rev-vdW-DF2 run on sublimation reaction 2 Dy(C5H5)2Cl(s) → Dy2C20Cl2H20(g), chain structure, space group P212121, 4 formula units per primitive cell (remark: this method missed its lab check on differences between like compounds; probably too high, as the crystal has no thermal expansion or disorder; a very soft mode may overstate the entropy and pressure) finished: sublimation entropy ΔS_sub at 298 K and 1 bar = 243 J/(mol K)
LDA run on GaN in the flat-layer P6_3/mmc-type hexagonal structure (planarity imposed), with Be on 25% and Hf on 25% of cation sites, stress-free, one quasi-random Ga24Be12Hf12N48 cell (remark: not checked against measurements) finished: energy relative to the wurtzite phase = 213.4 meV per formula unit
r²SCAN ΔSCF on r²SCAN+rVV10 geometries run on clean TiN(100) surface, Al atom (bonded to H and 2 C, and to N of the surface) of intact adsorbed AlHMe2, coverage 0.86 per nm² (remark: its lab check passed, but had no case like this; its calibration, in a metal, may not carry over) finished: Al 2p3/2 binding energy (referenced to the Fermi level, calibrated to one measured line) = 73.64 eV
HSE06 at r²SCAN's lattice run on calcium fluoride (CaF2) [Fm-3m], interstitial H atom, charge -1, Oh symmetry finished: average distance between the defect H atom and 8 neighboring F atoms = 2.501 Å
HSE06 run on diamond (carbon), substitutional Au, charge +2, spin 1/2, about C3v symmetry finished: spin population summed over all Au atoms = 0.16 electrons, spin population summed over all C atoms = 0.84 electrons
transition-state theory with Eckart tunneling on r²SCAN-D4//ωB97X-D3(BJ) run on gas-phase protolysis Cu(iPr-amd) + (CH3)3CNH2 → Cu((CH3)3CNH) + HiPr-amd, HiPr-amd: N,N'-diisopropylacetamidine, iPr-amd: N,N'-diisopropylacetamidinate (remark: the same calculation in ωB97M-V missed its lab check on rates; in ωB97M-V at 300 °C it's limited by the products' separation, so only an upper bound; overstated, as the saddle lies below the reactants; the pair may be trapped as a complex) finished: log10 of the high-pressure-limit rate constant (cm³ molecule⁻¹ s⁻¹) at 100 °C = -16.9, log10 of the high-pressure-limit rate constant (cm³ molecule⁻¹ s⁻¹) at 200 °C = -15.1, log10 of the high-pressure-limit rate constant (cm³ molecule⁻¹ s⁻¹) at 300 °C = -13.9, log10 of the high-pressure-limit rate constant (cm³ molecule⁻¹ s⁻¹) at 400 °C = -13.1
HISS run on V_Si near the interface of HfO2 over SiO2 on Si0.75Ge0.25(001) biaxially strained to Si, 1.6 Å into the Si0.75Ge0.25 from interface 4, the lower (001) face of Si0.75Ge0.25 against SiO2, at a site bonded to 4 Si (remark: one site in one model; the defect moves or rebonds away from this site; includes a wider rearrangement of the stack; not converged with the cell's size; the same calculation in HSE06 missed its lab check) finished: Hubbard U of the defect level, U_eff, with q = +1 as the middle charge state = 0.14 eV, Hubbard U of the defect level, U_eff, with q = 0 as the middle charge state = 0.67 eV
PBEsol ΔSCF on r²SCAN geometries run on rutile (titanium dioxide), substitutional Mo impurity at the Ti site, charge +2, atom: O with 1 Mo at 1.84 Å and 2 Ti at 2.10 to 2.12 Å, 1.8 Å from the defect (remark: such values missed their lab check) finished: O 1s XPS chemical shift relative to the defect-free host = 0.52 eV
PBEsol on HSE06 geometries run on amorphous HfO2 film on amorphous Al2O3, O vacancy (charge +2; 5.1 Å into the amorphous HfO2 from the interface; nearest its centre are Hf at 2.4 Å, O at 2.4 Å and O at 2.5 Å) in a stack (remark: atoms' shifts narrowly missed their lab check; one small model of the interface; includes a wider rearrangement of the stack) finished: initial-state contribution to the defect-induced Hf 4f binding-energy shift of an atom 2.4 Å from the defect's center = 0.44 eV, initial-state contribution to the defect-induced O 1s binding-energy shift of an atom 2.4 Å from the defect's center = 0.46 eV, initial-state contribution to the defect-induced O 1s binding-energy shift of an atom 2.5 Å from the defect's center = 0.40 eV, initial-state contribution to the defect-induced O 1s binding-energy shift of an atom 2.6 Å from the defect's center = 0.46 eV, initial-state contribution to the defect-induced O 1s binding-energy shift of an atom 2.7 Å from the defect's center = 0.42 eV, defect-induced Hf 4f XPS binding energy shift in the initial-state approximation for the one atom of the lower-valued of 2 types located 2.7 Å from the center of the defect = 0.08 eV
r²SCAN+rVV10 run on clean Ni(111), etch step Cl2(g) → 2 Cl (each on 3 Ni) (Cl2 breaking its Cl-Cl bond), 0.83 nm² cell finished: zero-point energy correction to the reaction energy, from separated reactants to product = 0.03 eV
r2SCAN run on zinc-blende gallium arsenide [F-43m], complex of a substitutional S impurity at the As site and a vacant Ga site, net spin 1 μB at charge -1 and 0 μB at charge -2 finished: mass-weighted lattice relaxation ΔQ between the -1 and -2 charge states = 2.18 amu^½ Å, maximum atomic displacement between charge states -1 and -2 = 0.09 Å
HSE06 ΔSCF on r²SCAN geometries run on bixbyite indium oxide, complex of a substitutional Mo impurity at the In site and a substitutional Zn impurity at the In site, charge +2, on the In site with 6 O at 2.13 to 2.23 Å, atom: O with 1 Mo at 1.81 Å and 2 In at 2.38 Å, 1.8 Å from the defect (remark: such values missed their lab check) finished: O 1s XPS chemical shift relative to the defect-free host = 1.65 eV
PBEsol run on Si(100)-(2×1):H with one H bonded to each Si of every dimer, band of the C-C stretch of CH3 bonded to C (mixed with the wag of CH2 bonded to C and Si; one mode per cell) at the reacting site after the step Si-H* + Si(nPr)(OMe)3 → Si-Si(nPr)(OMe)2* + MeOH, 1.2 nm² cell (remark: not checked against measurements; the product may have lower forms) finished: infrared band strength per cell for out-of-plane polarisation = 0.3 km/mol
r²SCAN+rVV10 run on free-standing (-111) slab of monoclinic (P21/c) ZrO2 with 6 cation layers, bare, doped with 1 N for O and 1 F for O per 44 Å² cell, dopants in the outermost cation layer (remark: not checked against measurements) finished: min. N–F dist. = 4.12 Å, average change in bond vectors far from the dopants = 0.00 Å
r²SCAN+rVV10//rev-vdW-DF2 run on elementary step CH3OH* + I* → CH3O* + HI* on Mo(111) (remark: the same calculation in rev-vdW-DF2 missed its lab check) finished: activation barrier from reactants adsorbed at infinite separation = 1.48 eV
r²SCAN+rVV10//rev-vdW-DF2 run on Si2H6* → 2 SiH3* reaction on the mixed nickel/silicon-terminated NiSi(111) carrying 8.6 CO nm⁻², 1.16 nm² cell (remark: not checked against measurements; the surface itself rearranges; the layer rearranges into a higher form than its reference, and a lower one may exist) finished: reaction energy with each species adsorbed separately = -0.53 eV
ωB97X-D3(BJ) run on the gas-phase protolysis TaBr4F + HF → TaBr3F2 + HBr finished: ΔS_rxn at 298 K and 1 bar = 1.2 J/(mol K), zero-point energy correction to the reaction enthalpy = -4.8 kJ/mol
transition-state theory on HSE06//r²SCAN+rVV10 with r²SCAN+rVV10's prefactor run on a single Fe adatom on monolayer MoTe2 (remark: the same calculation in r2SCAN+rVV10 missed its lab check on barriers; assumes that the spin changes freely along the path; only a scale, as the barrier is under 3 kT) finished: hop frequency per pathway in the easiest direction at 25 °C = 1.6e+13 s⁻¹, hop frequency per pathway in the easiest direction at 100 °C = 1.7e+13 s⁻¹, hop frequency per pathway in the easiest direction at 250 °C = 1.8e+13 s⁻¹, hop frequency per pathway in the easiest direction at 400 °C = 1.9e+13 s⁻¹
RPBE//rev-vdW-DF2 run on SiF3I adsorbed on the Si-terminated Mo5Si3(110) surface (remark: the same calculation in rev-vdW-DF2 missed its lab check) finished: adsorption energy E_ads (negative = bound) = 0.49 eV, energy of formation from HF(g), SiH4(g), HI(g) and H2(g) = -3.49 eV
G0W0@ωB97X-D3(BJ)//ωB97X-D3(BJ) run on gaseous SiH, name: silylidyne radical (remark: not checked against measurements) finished: binding energy of occupied level 1 counted down from the HOMO, degenerate levels counted once = 8.0 eV, binding energy of occupied level 2 counted down from the HOMO, degenerate levels counted once = 10.2 eV, binding energy of occupied level 3 counted down from the HOMO, degenerate levels counted once = 10.7 eV, binding energy of occupied level 4 counted down from the HOMO, degenerate levels counted once = 15.9 eV, binding energy of occupied level 5 counted down from the HOMO, degenerate levels counted once = 16.6 eV
DD-PBE0 on HSE06 geometries run on wurtzite AlN [P63mc], Sb on N's site, charge +2, spin 1, about Cs symmetry, nucleus: Al with 4 N at 1.87 to 2.04 Å, 1 Sb at 2.56 Å and 3 Al at 2.57 to 2.58 Å, 2.56 Å from the atom with the most spin (remark: the isotropic part lacks core polarization) finished: isotropic ²⁷Al HFCC = -18.9 MHz, axial part b of the aluminum-27 hyperfine interaction (A∥ = A_iso + 2b) = 2.81 MHz
r²SCAN ΔSCF run on amorphous In-Ga-Zn oxide (In:Ga:Zn = 1:4:1), In atom (with a share of the trapped electrons; neighbours O at 2.25, 2.30, 2.35 and 2.44 Å; nearest metal Zn at 3.21 Å; 2.29 Å from the defect) at an O vacancy (charge 0; the missing O was bonded to 1 In, 1 Ga and 1 Zn; nearest metals In at 2.3 Å, Zn at 2.3 Å, Ga at 2.6 Å, Ga at 2.6 Å and Zn at 3.2 Å) (remark: not checked against measurements; a learned potential made the glass; it may ionize in a larger cell; includes a lasting rearrangement of the glass) finished: In 3d core-level shift (CLS) from the mean In binding energy in the pristine film = -1.21 eV
r²SCAN with HSE06 band edges run on Ta3N5 [Cmcm], Pd on Ta's site, on the 4c site with 6 N neighbours at a mean 2.08 Å finished: zero-phonon line energy E_ZPL for capture of a hole by the defect with charge +2 = 1.26 eV, lattice relaxation energy for hole capture by the +2 charge state = 0.63 eV, average phonon energy ⟨ħω⟩ for hole trapping at a defect of charge +2 = 144 meV, classical hole capture barrier (q = +2) = 0.16 eV
ωB97X-D3(BJ) run on reaction InF3(g) + SiH2Cl2(g) → In(SiHCl2)F2(g) + HF(g) finished: ΔS‡(298 K, 1 bar) relative to separated reactants on the singlet surface = -148.9 J/(mol K), ZPVE term in the enthalpy barrier for the singlet channel with respect to infinitely separated reactants = -5.3 kJ/mol